| Formula | Space group | Case | Method | Remark | Electron band mass [m_0] | experiment |
|---|---|---|---|---|---|---|
| Na2BaMnP2O8 | P-3m1 | - | GGA-PBEsol | - | 1.08 | - |
| CsInSe | P4/nmm | - | GGA-PBEsol | - | 0.43 | - |
| Ca2Al2Se3Te2 | P-3m1 | - | MGGAC | - | 0.36 | - |
| Zn2Cd2SeTe3 | Amm2 | - | r²SCAN | - | 0.11 | - |
| C₆H₁₈SSi₂ | C2/c, #15 | at 8 GPa | HSE06+D3 | - | 0.60 | - |
| CaInBr3 | R3m | - | r²SCAN | - | 0.62 | - |
| LaLuSe3 | Pnma | - | r²SCAN | - | 1.10 | - |
| Na₈Mo₂N₄SO₃ | P1, #1 | - | r²SCAN | - | 1.06 | - |
| M-type LuTaO4 | C2/c | +1% biaxial strain in the (100) plane | GGA-PBEsol | - | 1.52 | - |
| Ba₂SrMoO₆ | Fm-3m, #225 | - | HSE12s | - | 0.78 | - |
| LaYIn₂O₆ | P4/mmm, #123 | - | r²SCAN | - | 0.70 | - |
| ordered Mg₀.₂₅Hg₀.₂₅Zn₀.₅Te | Ama2, #40 | - | LDA | - | 0.05 | - |
| Y6ScInN8 | P2/m | - | r²SCAN | - | 0.28 | - |
| Ga₂Te₅ | I4/m, #87 | +1% uniaxial strain along [100] | HSE | doubtful | 0.21 | - |
| davemaoite (CaSiO₃) | Pm-3m, #221 | - | HSE | - | 0.37 | - |
| CaHfN₂ | I4₁/amd, #141 | - | r²SCAN | - | 0.18 | - |
| C₁₄H₈N₂Se₃ | Pca2₁, #29 | at 4 GPa | r2SCAN+D3(BJ) | - | 2.33 | - |
| LuAlH6 | R-3m | at 8 GPa | r²SCAN | doubtful | 0.32 | - |
| Ag₃TaS₃Te | R3m, #160 | - | HSE | doubtful | 1.15 | - |
| Cs₂PdF₃I | Amm2, #38 | - | vdW-DF2 | doubtful | 1.35 | - |
| rhombohedral perovskite LaAlO₃ | - | +2.4% shear strain between [1-100] and [11-20] | r²SCAN | - | 0.62 | - |
| CuGaSi₂O₆ | R3, #146 | +1% biaxial strain in the (0001) plane | r²SCAN | - | 0.37 | - |
| beta-TeO₃ | - | -2.4% uniaxial strain along [0001], other dimensions held | SG4 | - | 0.49 | - |
| RbNiO₆I | P312, #149 | at 6 GPa | LDA | - | 1.75 | - |
| C₈H₁₀N₂O₆ | P1, #1 | -2.4% uniaxial strain along [100] | rVV10 | doubtful: the cell isn't fully relaxed | 5.52 | - |
| brookite (TiO₂) | - | +2.25% shear strain between [010] and [001] | SCAN | - | 1.40 | unstrained TiO2 (anatase, I41/amd): electron mass = 1 m_e (approximate) |
| Zn2PN3 | Cmc21 | +2.4% uniaxial strain along [100], other dimensions held | GGA-PBEsol | - | 0.32 | - |
| CsCdCoH₆ | P312, #149 | at 9 GPa | HSE | doubtful | 1.11 | - |
| YTaN₂O | P4mm, #99 | - | BEEF-vdW | - | 0.32 | - |
| MgAgAlSe₃ | Cm, #8 | - | rSCAN | - | 0.18 | - |
| 36H-SiC | - | -2.25% biaxial strain in the (0001) plane | SG4 | - | 0.52 | unstrained SiC (phase not stated): electron mass = 0.6 m_e (mean value) |
| C2H6O2 | P212121 | - | r2SCAN+D3(BJ) | - | 1.50 | - |